formula; symmetry; case; theory; remark; result
N2Zr3; No. 166; at 4.5 GPa; PET-OMat-S (machine-learned potential); -; lowest optical phonon at the zone centre (negative if imaginary) 112.1 cm⁻¹
F6FeV; No. 148; +2% biaxial strain in the (0001) plane, other dimensions held; HSE12; doubtful: the cell's symmetry or starting geometry may have kept it from a lower structure; "energy relative to the unstrained cell 6.867 meV/atom; mean in-plane stress, positive in tension -3.028 GPa"
In3Mg3PdRh2; No. 189; -; HISS; -; volume 17.5 Å³ per atom
Al3NiRu2; No. 164; -; hybrid DFT (HSE06); -; calculated band gap 0.00 eV
As4FeMn; No. 10; -; DFT (r2SCAN); doubtful: it relaxed to a cell whose proportions differ from the given one's by over 8%; "density of states within about 0.4 eV of the Fermi level 0.289 states/eV per atom; spin polarisation near the Fermi level -7.69 %; largest spin moment on one atom 3.126 μB"
GaNaO4Pb; No. 82; on the lattice of NaGaGeO4; hybrid DFT (HSE06); -; calculated smallest direct gap 3.068 eV
LiNbO3-type GeO3Zn; -; -; DFT (r2SCAN); -; calculated band gap 2.38 eV
PPtY2; No. 38; -; DFT-LDA; -; volume 20.5 Å³ per atom
As3Ba; No. 12; -; DFT (PBEsol); -; volume 26.6 Å³ per atom
NbRh2Al3; P4/mmm; -1% biaxial strain in the (001) plane; PET-OMat-S (machine-learned potential); -; lowest optical phonon at the zone centre (negative if imaginary) 107.6 cm⁻¹
MgSe3Sn; No. 148; -; DFT (PBEsol); -; lowest optical phonon at the zone centre (negative if imaginary) 59.40 cm⁻¹
ordered SrSe0.8Te0.2; No. 71; on the lattice of Ba5Se4Te; hybrid DFT (HSE06); -; calculated smallest direct gap 2.888 eV